DFT results

At the r2SCAN level, tetragonal Y₂Mn₂GeSi in P4mm shows a formation energy of -0.7 eV per atom.
According to r²SCAN+U, tetragonal Fe₃In₂F₁₅ in P4/mmm has a net magnetic moment of 0.0 μB per atom.